Calculated properties

rev-vdW-DF2 gives gaseous SnC3ClH7O, the monomer of Sn2(OiPr)2Cl2 (from the crystal with space group P21/c, 2 formula units per primitive cell) a lowest harmonic wavenumber of 13 cm-1.